Calculated properties

compound & symmetry & case & method & remark & result \\
\hline
zinc-blende GaP & F-43m & Ti on Ga's site, net spin 1 μB at charge 0 and 2 μB at charge -1 & r2SCAN meta-GGA & such values missed their lab check & FWHM at 0 K of the luminescence from electron capture by a centre of charge 0 0.12 eV; FWHM at 0 K of the luminescence from hole capture by a centre of charge -1 0.12 eV \\
rock salt MgO & - & H$_{i}$-Ti$_{Mg}$, charge 0, spin 1/2, about Cs symmetry, nucleus: O with 5 Mg at 2.00 to 2.25 Å, 1 H at 2.01 Å and 1 Ti at 2.18 Å, 2.18 Å from the atom with the most spin & DD-PBE0 on HSE06 geometries & the sign means little, as η is near 1 & electric quadrupole interaction constant eQV_zz/h of O-17 -1.20 MHz \\
a single Re adatom on Pt(111) & - & - & DFT (PBEsol) & the same calculation in r2SCAN+rVV10 missed its lab check on metal adatoms & adatom binding energy relative to the free atom (negative = bound) -5.790 eV \\
amorphous InGaZnO$_4$ generated with a cooling rate of 3 K/ps & - & O atom (neighbours Ga at 1.89 Å (which has 5 O), Zn at 2.05 Å (4 O), Zn at 2.10 Å (5 O), In at 2.19 Å (4 O)), quenched sample no. 7, free of defects, convolved with a 1 eV broadening function, energies calibrated on the observed peak of ZnO & r²SCAN with half a core hole & not checked against measurements; a learned potential made the glass & absolute height of the 1st of 3 peaks in the oxygen K-edge absorption spectrum 1.15 Mb; σ$_{peak}$ (O K-edge, 2nd of 3 peaks) 1.02 Mb; O K-edge absorption cross section at the 3rd of 3 peaks 0.69 Mb \\
the reaction Al(CH3)2I* → Al(CH3)2* + I* on Al-terminated D023-ZrAl3(110) & - & - & optB88-vdW//rev-vdW-DF2 & the same calculation in rev-vdW-DF2 missed its lab check & activation barrier relative to the adsorbed reactant 0.06 eV; TS energy vs. gas-phase reactant -1.37 eV \\
GaN(0001), with three Cl for every four top Ga atoms & - & etch step *GaCl + HF(g) → *GaCl-F + H (on 1 N) (HF splitting its H-F bond), at a site where one Ga atom starts bonded to N at 1.94, N at 1.95, N at 1.97, Cl at 2.17 Å, 1.05 nm² cell & r²SCAN+rVV10 & the polar slab has an unscreened field; the saddle covers only a later part of the step & Bader atomic charge of the reacting nitrogen atom in the transition-state structure -1.69 e; Bader atomic charge of the reacting gallium atom in the transition-state structure 1.77 e; Bader atomic charge of the reacting fluorine atom in the transition-state structure -0.71 e; Bader atomic charge of the reacting hydrogen atom in the transition-state structure 0.59 e \\
2H-MoS$_2$ & P6$_3$/mmc & C$_{S}$-C$_{S}$, 2H polytype, at the measured lattice, charge 0, D3h symmetry, local vibrational mode: the 2nd highest of 5, shared by the defect's C and C, 2-fold degenerate & r2SCAN meta-GGA & - & mode kinetic energy fraction on one of the two defect C atoms 0.45; fractional contribution to the mode's kinetic energy from the defect's other carbon atom 0.45; mode KE fraction on one Mo at 2.02 Å from defect C (max. of 3 values) 0.03; squared amplitude of the normalized mass-weighted eigenvector on a Mo atom 2.02 Å from the defect C, 2nd largest of 3 such values 0.03; fraction of the mode's kinetic energy on a Mo atom 2.02 Å from the defect's C atom (3rd largest fraction among 3 such atoms) 0.03 \\
gaseous WOCl4(py)⁺ & - & doublet, cation of: tetrachlorooxo(pyridine)tungsten & ωB97X-D3(BJ) & - & smallest Cl–W–N valence angle 80 degrees; largest Cl–W–N bond angle 169 degrees; smallest Cl–W–O valence angle 99 degrees; largest Cl–W–O bond angle 160 degrees; ∠N–W–O 88 degrees \\
splitting of surface-bound SiH$_3$CH$_3$ into surface-bound SiH$_2$CH$_3$ and H on the Co/Si-terminated (100) face of CoSi already carrying 3.4 CH$_2$CHCH$_2$ adsorbates per square nanometer & - & surface cell area 1.17 nm² & RPBE//rev-vdW-DF2 & not checked against measurements; the layer rearranges into a higher form than its reference, and a lower one may exist & ΔE$_{rxn}$ (species adsorbed separately) 0.06 eV \\
amorphous In-Zn oxide (In:Zn = 1:3) & - & Zn atom (bonded to 4 O; 2.97 Å from the defect) at an O vacancy holding one H (charge -1; as H on metal; the missing O was bonded to 3 In and 1 Zn; nearest metals In at 1.6 Å, In at 2.0 Å, Zn at 2.3 Å, In at 2.7 Å and In at 3.6 Å) & LAK on r²SCAN geometries & such values missed their lab check; a learned potential made the glass; it may ionize in a larger cell; metals trap two of the electrons, and in HSE06 such forms are almost never as stable as charge +1 & ⁶⁷Zn quadrupole coupling constant (C_Q) 18.8 MHz \\
amorphous oxide of Ga and Zn in the atomic ratio 2:1 & - & O atom (neighbours Zn at 1.85 Å (which has 4 O), Ga at 1.86 Å (4 O), Ga at 1.88 Å (4 O)), quenched sample no. 8, free of defects, convolved with a 1 eV broadening function, energies calibrated on the observed peak of ZnO & LAK with a full core hole on r²SCAN geometries & not checked against measurements; a learned potential made the glass & absolute height of the 1st of 3 peaks in the oxygen K-edge absorption spectrum 1.01 Mb; σ$_{peak}$ (O K-edge, 2nd of 3 peaks) 1.02 Mb; O K-edge absorption cross section at the 3rd of 3 peaks 0.40 Mb \\
amorphous InGaZnO_x (In/Ga/Zn molar ratio 3/2/1) & - & Ga atom (bonded to 4 O; 3.89 Å from the defect) at an O vacancy (charge 0; the missing O was bonded to 1 In, 1 Ga and 2 Zn; nearest metals In at 1.7 Å, Zn at 1.9 Å, Zn at 2.2 Å, Ga at 2.6 Å and In at 3.6 Å) & LAK on r²SCAN geometries & such values missed their lab check; a learned potential made the glass; includes a lasting rearrangement of the glass & ⁷¹Ga QCC (C_Q) 13.2 MHz \\